DFT results

orthorhombic ordered Cd0.5Hg0.5S0.5Te0.5 (Pmm2, orthorhombic), ε_biax = +1.6% in the (001) plane, all other strains zero
functional: WC
energy relative to the unstrained structure: 5.020 meV/atom
mean in-plane normal stress in the tension-positive convention: 1.611 GPa

triclinic ordered ZnGePSb0.5As0.5 (P1, triclinic), (001) in-plane biaxial strain of +0.8%
functional: MACE-MPA-0+D3(BJ) (machine-learned potential)
energy relative to the unstrained structure: 0.653 meV/atom
mean in-plane normal stress in the tension-positive convention: 0.591 GPa

monoclinic PbCdSn2Se4 (lead cadmium tin selenide) (P2/m, monoclinic), -0.75% uniaxial deformation along [100]
functional: GGA-PBEsol
energy relative to the unstrained structure: 0.221 meV/atom
uniaxial stress (+ tensile, − compressive): -0.363 GPa

AlBNP (Pmc21), +3% biaxial strain in the (100) plane
functional: PET-OMat-S+D3(BJ) (machine-learned potential)
energy relative to the unstrained structure: 24.30 meV/atom
mean in-plane normal stress in the tension-positive convention: 10.83 GPa

tetragonal YCo2P2 (yttrium cobalt phosphide) (I4/mmm, tetragonal), (100) in-plane biaxial strain of -1.6%
functional: SevenNet-l3i5 (machine-learned potential)
energy relative to the unstrained structure: 6.611 meV/atom
mean in-plane normal stress in the tension-positive convention: -4.942 GPa

orthorhombic Sb2Se3 (Pnma), -3% biaxial strain in the (010) plane
functional: r2SCAN+D3(BJ)
remark: doubtful
energy relative to the unstrained structure: 7.585 meV/atom

hexagonal Hf-Cu compound HfCu2 (P6/mmm, hexagonal), (0001) in-plane biaxial strain of +1.5%
functional: GGA-PBEsol
remark: doubtful
energy relative to the unstrained structure: 4.551 meV/atom

monoclinic SO3 (P21/c, monoclinic), applied [001]–[010] shear of +1.5%
functional: r2SCAN+D3(BJ)
energy relative to the unstrained structure: 0.074 meV/atom
shearing stress (τ): 0.125 GPa

cuprite Cu2O, (110) in-plane biaxial strain of +2%
functional: rigid-ion Morse (force field)
energy relative to the unstrained structure: 2.440 meV/atom
mean in-plane normal stress in the tension-positive convention: 1.574 GPa

Cs2Cd2SPo2 (C2/m), +1% uniaxial strain along [001]
functional: GGA-PBEsol
energy relative to the unstrained structure: 0.156 meV/atom
uniaxial stress (+ tensile, − compressive): 0.168 GPa

alpha-Bi2SeO5 (Aem2, orthorhombic), (001) in-plane biaxial strain of +1.5%
functional: rVV10
energy relative to the unstrained structure: 1.935 meV/atom
mean in-plane normal stress in the tension-positive convention: 1.208 GPa

triclinic ordered LiIn0.5Al0.5Se0.5S1.5 (P1, triclinic), ε_biax = +1.6% in the (001) plane, all other strains zero
functional: GGA-PBEsol
energy relative to the unstrained structure: 2.830 meV/atom
mean in-plane normal stress in the tension-positive convention: 1.258 GPa